Calculated properties

Ru(CH3C(CH)C(CH2)CH3)(CO)3* → Ru(CO)3* + CH3C(CH)C(CH2)CH3* on Ru(0001) by r²SCAN+rVV10//rev-vdW-DF2 (remark: this method puts whole depositions too far uphill) → reaction energy (each species adsorbed separately) -0.69 eV
bare C54-phase TiSi2(001), reaction MoCl5 → MoCl4* + Cl* at a full inhibitor layer of butylphosphonic acid (bound by BuPO3H2 → PC4H10O3* + H*; 3.8 per nm²), less one molecule per cell,, slab cell with a surface area of 1.57 nm² by rev-vdW-DF2//r²SCAN+rVV10 (remark: not checked against measurements; other bonds change too; the slab has a lower form) → reaction energy (from the separated reactants to the adsorbed products) -3.15 eV